intermetallic Ta₃Rh₃Pd₂ [Pmmm, no. 47] | r²SCAN | bulk modulus 249 GPa
C₁₅H₂₆Br₂N₂Zn [P1, no. 1] | r2SCAN+rVV10 | elastic tensor component C45 -0.5 GPa | elastic tensor component C46 -0.2 GPa | elastic tensor component C56 1.2 GPa
intermetallic Ta₄Nb₃W₂ [C2/m, no. 12] | r²SCAN | unscreened Drude plasma energy 7.07 eV | minimum principal-axis bare plasma energy ħω_p,min 6.50 eV | lowest bulk plasmon energy 22.82 eV | negative of the ratio of the real to the imaginary part of the permittivity at 633 nm 0.01 | solar absorptivity of the opaque material 33 % | luminous transmittance T_lum for a 10 nm thin film 24 %
rubidium thallium uranium telluride (RbTl₂UTe₄) [P2/m, no. 10] | r2SCAN+rVV10 | ΔHf -0.7 eV atom⁻¹